Experiment gives CoFe (Pm-3m) an ordered moment of 2.9 μB (for Fe, ordered alloy, neutron diffraction and magnetometer). According to PBEsol+SOC, CoFe (R3̄m) has a density of states within about 0.4 eV of the Fermi level of 0.898 states/eV per atom, a largest spin moment on one atom of 2.687 μB and a largest orbital moment on one atom, in size of 0.065 μB.